DFT results

1. TiSi3O8 (C2), neutral vacancy on the oxygen sublattice (VO) (site 1 of 4), supercell of 24 atoms: AM05 theoretical widest DOS gap near the Fermi level EF 3.942 eV, theoretical E_gap (HOMO-LUMO) 3.942 eV
2. HgGeSe (P3m1), (11-20) surface, 3.9 Å film: HSE06+BSE binding energy Eb of the lowest-energy direct exciton 0.574 eV, energy of the lowest optically active exciton 1.178 eV
3. InBiTe2 (R3m), mercury dopant on an indium site (HgIn), 1 of 7 replaced: r2SCAN substitution energy 0.58 eV
4. TaW3Se7Te (P3m1): HSE06+D3(BJ) (remark: doubtful: it includes the strain energy of another functional's geometry) formation energy -0.59 eV per atom
5. Pd3Ag4 (Immm), (100) surface, 4.2 Å film: HSE06 (remark: doubtful) workfunction 4.37 eV
6. CdInGaSiAs4 (I-4): WC formation energy -0.17 eV per atom
7. Sr2CuZn2Sb3 (P63/mmc), neutral Zn interstitial, 48-atom cell, from the pure elements: SevenNet-0 (machine-learned potential) ΔEf 0.97 eV
8. Pt12PdIn3 (P4/mmm), neutral vacancy on the indium sublattice (VIn) (site 1 of 2), 32-atom supercell, elemental reference states: PET-OMat-S (machine-learned potential) ΔEf 2.55 eV
9. ordered Sn0.5Ge2.5C (P1), neutral antisite germanium on the carbon sublattice (GeC) (next to 4 Ge), supercell of 32 atoms: r2SCAN mean outward relaxation of the nearest neighbours around the defect 0.299 Å, largest atomic shift in the host crystal 0.335 Å
10. MoRh2Al (P4/mmm), (110) surface, 9.9 Å film: vdW-DF-cx (remark: doubtful: it includes the strain energy of another functional's geometry) γ_surf 2.91 J m-2
11. (100) ordered Sr0.5Ca0.5Si2 surface (I-4m2), 6.5 Å thin film: PBEsol electronic DOS in a window of about ±0.2 eV centered on the Fermi energy 0.458 states/eV per atom
12. stannite Cu2CdSiTe4 (I-42m), tantalum dopant on a cadmium site (TaCd), x_Ta = 20%: HSE06 net spin magnetic moment per cell 1 μ_B, largest atomic spin magnetic moment 0.911 μ_B
13. In2Al2PAs3 (P-4m2): TASK theoretical widest DOS gap near the Fermi level EF 2.106 eV, theoretical E_gap (HOMO-LUMO) 2.106 eV
14. (010) Sr5N2S2 surface (C2/m), 9.7 Å thin film: HSE06 theoretical band gap 1.48 eV
15. (010) Sr4O3F2 surface (C2/m), 7.2 Å thin film: HSE06 theoretical band gap 3.01 eV
16. Ti5Ni6Al (Immm): r2SCAN-L (remark: doubtful: it includes the strain energy of another functional's geometry) formation energy -0.42 eV per atom